Computed values

crystal, symmetry, case, theory, remark, result
rhombohedral Ti₂CN, #166, "(101̄0) surface plane, 3.5 Å film", rev-vdW-DF2, doubtful: it includes the strain energy of another functional's geometry, surface energy 3.05 J/m²
tetragonal LaSi₂NbO₈, #119, -, SCAN, doubtful: it includes the strain energy of another functional's geometry, energy of formation -3.10 eV per atom
YSc2InGa2N6, Cm, -, GGA-PBEsol, doubtful: the cell and its end members may not have kept one structure, energy of mixing from Sc3InGa2N6 and Y3InGa2N6 in the Cm structure 26.49 meV/atom
NaI, Fm-3m, "Te substituting for I, 6.25% Te", WC, -, net spin moment of the cell 1 μB; largest spin moment on one atom 0.678 μB
MgO (magnesium oxide), -, "(001) surface plane, 10.5 Å film", r²SCAN, -, mean distance to the nearest neighbour 2.090 Å; distance between the film's outermost nuclei 8.434 Å; shortest distance between two atoms 2.079 Å
monoclinic Al₂Ga₂SiO₈, #12, -, GGA-PBE, -, volume 10.2 Å³ per atom
MoRuN2, P63/mmc, "Sn substituting for Mo, 25% Sn", DFT-LDA, -, density of states within about 0.4 eV of the Fermi level 0.687 states/eV per atom
SnSi, Imm2, -, HSE, doubtful: it includes the strain energy of another functional's geometry, energy of mixing from Si and Sn in the I4/mmm structure 114.2 meV/atom